Computed values

At the RPBE ΔSCF on r2SCAN+rVV10 geometries level, a surface Ir atom (bonded to 9 Ir, and to B of the adsorbate; 0.1 Å above the adsorbate-free surface's top heavy atom; one of 2 alike) beside the adsorbed product of the step BCl3 → BCl2* + Cl* on bare Ir(111) surface (coverage 0.98 × 10¹⁴ cm⁻²) (remark: its lab check passed, but had no case like this; the product may have lower forms) shows a core-level Ir 4f7/2 binding energy (from the Fermi level, calibrated to one measured line) of 60.31 eV and a core-level Ir 4f7/2 binding-energy shift (relative to the substrate's own line) of -0.50 eV.